Calculated properties

compound; symmetry; case; method; result
orthorhombic aluminum tetraoxycarbide; Cmc21, #36; +1% biaxial strain in the (001) plane; DFT (r2SCAN); "distance from C to its farthest first-shell neighbor 1.963 Å; out-of-plane strain normal to (001) -0.858 %"
monoclinic Sr2CAs2ClBr; Cm, #8; -1% uniaxial strain along [010]; hybrid DFT (HSE06); "distance from C to its farthest first-shell neighbor 1.749 Å; average transverse strain 0.329 %"